First-principles data

At the r2SCAN level, orthorhombic Pd$_{2}$Se$_{3}$ in Pmmn shows a calculated lowest direct bandgap of 0.60 eV. According to revTPSS, rhombohedral ScFeCo$_{2}$ in R$\bar{3}$m has a net magnetic moment μ of 1.12 μB/atom. According to r2SCAN, triclinic PbMoF$_{6}$ in P$\bar{1}$ has a shear modulus of 21 GPa and a tensile modulus of 56 GPa. According to HSE06, orthorhombic SrCaMgP$_{2}$ in Cmc2$_{1}$ has a calculated lowest direct bandgap of 2.09 eV and a calculated band gap with SOC of 1.82 eV.